Simulation summary

PBEsol on HSE06 geometries gives a defect pair of an O-on-N substitution and a Mg-on-Al substitution in wurtzite AlN (P6<sub>3</sub>mc) (charge +1, spin 1/2, about Cs symmetry, nucleus: Al with 4 N at 1.89 Å, 2.89 Å from the atom with the most spin) (remark: rough, as it's sensitive to the k-mesh; the isotropic part lacks core polarization) an a<sub>iso</sub>(²⁷Al) of 2.25 MHz and a ²⁷Al dipolar hyperfine coupling b (A<sub>∥</sub> = a<sub>iso</sub> + 2b) of 0.27 MHz.
transition-state theory on RPBE-D3(0) on r2SCAN+rVV10 geometries gives the system of one H<sub>2</sub>S molecule and an unsupported graphene layer with a naphthalene-like C10 unit cut out and each of the 8 rim atoms functionalized with one H (remark: not checked against measurements; a lower path may be missing; rough, by a factor of ten or more; no tunnelling) a decadic logarithm of the sheet penetration rate (s⁻¹ per opening, from free gas at 1 bar, 25 °C) of 4.0 and a decadic logarithm of the sheet penetration rate (s⁻¹ per opening, from free gas at 1 bar, 400 °C) of 4.8.